r2SCAN+rVV10 run on BiCo2Sc5 in P4/mmm finished: bulk modulus B = 76 GPa
HSE06 + spin-orbit coupling run on GaAsSb (50% Sb)/AlAs on In0.02Al0.98As(110) finished: CBO (AlAs relative to GaAs0.5Sb0.5) = 0.0512 eV, VBO (GaAs0.5Sb0.5 relative to AlAs) = 1.23 eV, calculated bandgap of GaAs0.5Sb0.5 = 0.707 eV, calculated bandgap of AlAs = 1.99 eV
r2SCAN+rVV10 with HSE06's edges run on Hf3N2 in R-3c, partner: GaN(10-10), face: (0 1 2) finished: n-type Schottky barrier height on GaN(10−10) (r2SCAN+rVV10 with HSE06 band edges) = 1.75 eV, p-type Schottky barrier height on GaN(10−10) (r2SCAN+rVV10 with HSE06 band edges) = 1.49 eV
r2SCAN run on ordered Ta0.5Nb0.5N in P-6m2 finished: ΔHf = -1.34 eV/atom
r2SCAN+rVV10 run on KF (100)/Ca2Ta2O7 (100) finished: minimum distance across the interface d_min = 2.04 Å, interface dipole = -1.88 eV
r2SCAN+rVV10 run on AuZn (110)/LiI (100) finished: minimum distance across the interface d_min = 3.34 Å, interface dipole = 0.589 eV
r2SCAN+rVV10 run on Fm-3m TiC(100) on P42/mnm SnO2(100) (remark: this method failed a lab check: work of separation) finished: work of separation W_sep = 1.69 J/m²
r2SCAN+rVV10 run on W9Nb in P2/m, partner: Zn(0001) finished: adhesion energy per unit area on Zn(0001) calculated with r2SCAN+rVV10 = 3.97 J/m², r2SCAN+rVV10 wetting ratio with Zn(0001) = 3.34
r2SCAN run on amorphous Al2O3–HfSi interface (remark: a learned potential made the glass; this method failed a lab check: effective work function on HfO₂) finished: EWF = 3.71 eV
r2SCAN+rVV10 run on RbCl (100)/SrZnO2 (101) finished: work of separation W_sep = 0.475 J/m², minimum distance across the interface d_min = 2.46 Å, interface dipole = -0.194 eV
r2SCAN+rVV10 run on V3Sn (100)/NaH (100) finished: minimum distance across the interface d_min = 1.92 Å, interface dipole = 2.31 eV
r2SCAN+rVV10 run on P-3m1 La2O3(0001) on P4/nmm LaOF(101) finished: work of separation W_sep = 1.82 J/m², minimum distance across the interface d_min = 2.31 Å, interface dipole = -0.724 eV
r2SCAN+rVV10 run on RhSi (100)/monoclinic ZrO2 (11-1) (remark: this method failed a lab check: work of separation) finished: work of separation W_sep = 1.16 J/m²
r2SCAN+rVV10 with HSE06 band edges run on R-3 Mo3Te4(10-11) on P42/nmc ZrO2(001) (remark: this method failed a lab check: a barrier's change between two metals on one substrate) finished: φBn = 2.18 eV, φBp = 3.51 eV
r2SCAN+rVV10 with HSE06 band edges run on hexagonal MoS2 (0001)/rhombohedral Al2O3 (0001), lattice match 2 finished: VBO (MoS2 relative to Al2O3) = 1.49 eV, CBO (MoS2 relative to Al2O3) = -5.25 eV
r2SCAN+rVV10 run on CaS (100)/Sr2ZnN2 (001), lattice match 2 finished: work of separation W_sep = 0.463 J/m², minimum distance across the interface d_min = 2.38 Å, interface dipole = 0.748 eV
r2SCAN+rVV10 run on bilayer of ZrNbS4 finished: kn = 71.0 GPa/nm, shear stiffness = 21.0 GPa/nm, vertical distance between the layers' facing surface atoms = 2.90 Å
r2SCAN+rVV10 run on InNbO4 (110)/RbHoSe2 (10-14) finished: work of separation W_sep = 0.700 J/m², minimum distance across the interface d_min = 2.22 Å, interface dipole = 0.672 eV
r2SCAN+rVV10 run on ZrSiTe–1L PtTe2 interface finished: energy per unit area to separate the interface into unrelaxed slabs = 0.289 J/m², vertical distance between the monolayer and the surface = 3.57 Å, WF of the contact = 4.91 eV, change in vacuum level upon adsorption of the 2D material = -0.0470 eV
r2SCAN+rVV10 run on Pt (001)/YF3 (001) (β-YF3 structure) interface finished: interface distance d_int = 2.21 Å
r2SCAN+rVV10 run on body-centered cubic W (110)/RhSi (100), lattice match 3 finished: work of separation W_sep = 4.25 J/m², minimum distance across the interface d_min = 2.53 Å, work function of W minus that of RhSi = 0.252 eV
r2SCAN+rVV10 run on NbSe2 (0001)/ZnSe (100) (remark: this method failed a lab check: work of separation) finished: work of separation W_sep = 0.342 J/m²
HSE06 + spin-orbit coupling run on InGaAs (75% In)/AlAsSb (25% Sb) on In0.25Al0.75As(001) finished: CBO (AlAs0.75Sb0.25 relative to In0.75Ga0.25As) = 0.815 eV, VBO (In0.75Ga0.25As relative to AlAs0.75Sb0.25) = 0.330 eV, calculated bandgap of In0.75Ga0.25As = 0.468 eV, calculated bandgap of AlAs0.75Sb0.25 = 1.61 eV
HSE06 + spin-orbit coupling run on In0.125Al0.75Ga0.125N/AlN on AlN(0001) finished: CBO (AlN relative to In0.125Al0.75Ga0.125N) = 1.03 eV, calculated bandgap of In0.125Al0.75Ga0.125N = 4.12 eV, calculated bandgap of AlN = 5.64 eV
r2SCAN run on Be8Zn2Li3B3O16 in Pc finished: magnetic moment per atom = 0.00 μB/atom
r2SCAN+rVV10 run on BaS (100)/BaSe (100) finished: work of separation W_sep = 0.919 J/m², minimum distance across the interface d_min = 3.20 Å, interface dipole = -0.331 eV
r2SCAN+rVV10 with HSE06 band edges run on monoclinic Al2O3 (100)/tetragonal BaTiO3 (110), lattice match 2 finished: VBO (Al2O3 relative to BaTiO3) = 0.503 eV, CBO (Al2O3 relative to BaTiO3) = 3.86 eV
r2SCAN run on W3Nb6Ta in P21/m, (010) face finished: workfunction = 4.62 eV
r2SCAN+rVV10 run on LaInO3 (110)/hexagonal GaN (11-20) finished: work of separation W_sep = 1.99 J/m², minimum distance across the interface d_min = 1.86 Å, interface dipole = -1.22 eV
r2SCAN+rVV10 with HSE06 band edges run on LaVO4 (010) covered by YH2 (111) (remark: this method failed a lab check: a barrier's change between two metals on one substrate) finished: φBn = 0.623 eV, φBp = 4.50 eV
r2SCAN+rVV10 run on Pt (100)/CsPbCl3 (100) (remark: this method failed a lab check: work of separation) finished: work of separation W_sep = 0.889 J/m²
r2SCAN+rVV10 run on Ni(001) on Al2O3(01−12) (corundum structure) (remark: this method failed a lab check: a work of adhesion's change between two substrates) finished: work of separation W_sep = 1.61 J/m², interfacial work of adhesion (bounded above by 2γ of the metal) = 1.61 J/m², θc = 117 ° [lab value: Ni on Al2O3: work of adhesion = 0.435 J/m² (polycrystal, sintered at 1000 C in H2)]